compound & symmetry & method & ⟨ε_2^inter⟩ (800–2500 nm) \\
\hline
Ti₄GeC₂S & #187 & r2SCAN meta-GGA & 34 \\
Rh₅Ga₄Sn & #123 & r2SCAN meta-GGA & 31 \\